Computed values

DFT-r2SCAN predicts that a sheet of BiSbTe$_3$ (remark: doubtful) has an electron affinity (EA) of 4.34 eV.
r2SCAN+rVV10 predicts that a sheet of Hf5S7Se3 has an electron affinity (EA) of 5.01 eV.
r2SCAN+D3(BJ)-ATM gives a sheet of ZrHfS$_2$Se$_2$ (space group No. 11) (2L) (remark: doubtful: the k-points may have missed a band edge, or a crossing of bands) an electron affinity (EA) of 5.16 eV.
DFT (LDA) predicts that a sheet of SnZrO3 (space group R-3) (2 layers) has an electron affinity (EA) of 2.92 eV.
r2SCAN+D3(BJ) predicts that the (100) surface of Al5PAsSb3 (space group Imm2) (8.4 Å film) has an electron affinity (EA) of 4.14 eV.
HSEsol+SOC predicts that the (001) face of orthorhombic TlO$_4$Cl (d$_{slab}$ = 11.2 Å) has an electron affinity (EA) of 2.62 eV.
DFT-PBEsol predicts that the (001) face of neodymium scandate (NdScO$_3$) (space group No. 62) (d$_{slab}$ = 11.1 Å) has an electron affinity (EA) of 3.58 eV.
DFT-HSE06 gives the (100) face of RbCs$_2$I$_3$ (space group No. 71) (d$_{slab}$ = 10.6 Å) an electron affinity (EA) of 1.47 eV.
HSE03 predicts that the (100) face of Ga$_3$In$_2$AsSb$_4$ (space group No. 44) (d$_{slab}$ = 4.4 Å) has an electron affinity (EA) of 3.81 eV.
vdW-DF2 predicts that a (100) film of InTlSe (≈11-Å-thick layer with the outermost Tl substituted by K, indices in the ordered crystal's lattice basis) has an electron affinity (EA) of 1.71 eV.
DFT-PBEsol predicts that the (010) face of ZnCdO$_2$ (space group No. 33) (d$_{slab}$ = 3.4 Å) (remark: doubtful: this method may have relaxed the cell to another structure than the given one) has an electron affinity (EA) of 4.52 eV.
GAM gives the (100) surface of SrAgTaS4 (space group P21/m) (11.8 Å film) an electron affinity (EA) of 4.08 eV.
vdW-DF3-opt1 predicts that the (100) surface of MgC2 (space group P42/mnm) (15.7 Å film) has an electron affinity (EA) of 4.45 eV.
r2SCAN+rVV10 predicts that a sheet of PtSe$_2$Br$_2$ (space group No. 12) (3L) has an electron affinity (EA) of 5.35 eV.
vdW-DF3-opt1 gives the (010) surface of CsSnFBr2 (space group P21/m) (8.7 Å film) (remark: doubtful: the cells may differ in a second way, such as a distortion that only some of them made, so their differences needn't come from the stated change) an electron affinity (EA) of 2.66 eV.
HISS gives the (11$\bar{2}$0) face of PbMgSSe (space group No. 187) (d$_{slab}$ = 8.0 Å) an electron affinity (EA) of 3.31 eV.
DFT-r2SCAN predicts that the (110) face of Al$_2$CS (space group No. 122) (d$_{slab}$ = 10.6 Å) has an electron affinity (EA) of 3.58 eV.
HISS predicts that a (100) film of BaAl2S4 (about 8 Å thick (on the ordered crystal's own axes), with Se for the outermost S) has an electron affinity (EA) of 2.57 eV.
DFT (LDA) gives the (010) surface of Ag2CdGeSe3Te (space group Cm) (12.6 Å film) an electron affinity (EA) of 5.02 eV.
HSEsol gives neutral Vac$_\text{Cl}$ in a sheet of AsSeCl (36 atoms per supercell) (remark: doubtful) an electron affinity (EA) of 4.40 eV.
DFT-PBEsol gives the (100) face of CrRbCl$_3$ (space group No. 15) (d$_{slab}$ = 12.0 Å) (remark: not the ground state) an electron affinity (EA) of 2.97 eV.
DFT-HSE06 gives the (100) face of PdCs$_2$S$_2$ (space group No. 36) (d$_{slab}$ = 3.7 Å) an electron affinity (EA) of 2.24 eV.
DFT-r2SCAN gives the (010) surface of Hf2Ni2GaBi (space group I-42d) (8.5 Å film) an electron affinity (EA) of 4.00 eV.
DFT-r2SCAN predicts that the (11$\bar{2}$0) face of Bi$_2$BaO$_6$ (space group No. 162) (d$_{slab}$ = 8.4 Å) has an electron affinity (EA) of 5.77 eV.
TM predicts that a sheet of TiZrHf$_3$Se$_{10}$ (space group No. 8) (2L) has an electron affinity (EA) of 5.23 eV.
DFT-r2SCAN gives neutral Se$_\text{In}$ in a sheet of InSbSSe$_2$ (35 atoms per supercell) (remark: doubtful) an electron affinity (EA) of 4.65 eV.
DFT (LDA) gives the (10$\bar{1}$0) face of Zn$_6$Se$_5$Te (space group No. 157) (d$_{slab}$ = 6.0 Å) an electron affinity (EA) of 3.95 eV.
DFT (LDA) predicts that the (100) face of Hg$_2$Cd$_2$MgTe$_5$ (space group No. 44) (d$_{slab}$ = 9.2 Å) has an electron affinity (EA) of 4.38 eV.
r2SCAN+D3(BJ) gives a sheet of Bi2Sb2STe5 (space group Cm) (1 layer) an electron affinity (EA) of 4.34 eV.
DFT-HSE06 predicts that the (010) face of VSrO$_3$ (space group No. 11) (d$_{slab}$ = 5.9 Å) has an electron affinity (EA) of 1.36 eV.
HISS gives the (11-20) surface of Sc2Te3 (space group R-3) (10.6 Å film) an electron affinity (EA) of 4.67 eV.
HLE16 gives the (11-20) surface of TlCdSbBr6 (space group P312) (10.7 Å film) an electron affinity (EA) of 5.08 eV.